Simulation summary

| formula | space group | case | functional | remark | density of states within about 0.4 eV of the Fermi level [states/eV per atom] |
|---|---|---|---|---|---|
| Sn3TiS7Te | P3m1 | uniaxial ε_[11-20] = +2.4%, ε⊥ = 0 | rev-vdW-DF2 | doubtful: the average over energy may be far from the value at the Fermi level itself, and can even change the other way | 0.350 |
| Mo2SnSe8 | P-3m1 | - | HSE06+D3(BJ) | - | 0.453 |